{"compound": "Si", "system": "yttrium interstitial, charge +2, spin 1/2, about C3v symmetry, nucleus: Si with 4 Si at 2.31 to 2.54 Å and 1 Y at 2.55 Å, 2.55 Å from the atom with the most spin", "method": "HSE06 hybrid DFT", "spin density integrated over the atom's Voronoi cell [electrons]": 0.029, "integrated s spin density inside the atomic PAW sphere [electrons]": 0.011, "Np↑ − Np↓ in the atom's PAW sphere [electrons]": -0.003, "Nd↑ − Nd↓ in the atom's PAW sphere [electrons]": 0.006}
{"compound": "4H-SiC", "system": "complex formed by a carbon-on-silicon antisite defect and a silicon-site vacancy, 4H polytype, charge -3, spin 1/2, on the hexagonal site of Si and the quasi-cubic site of Si, about Cs symmetry, nucleus: C with 1 C at 1.67 Å and 3 Si at 1.92 to 1.94 Å, 2.6 Å from the atom with the most spin, mean of 2 alike", "method": "r2SCAN on HSE06 geometries", "spin density integrated over the atom's Voronoi cell [electrons]": 0.015}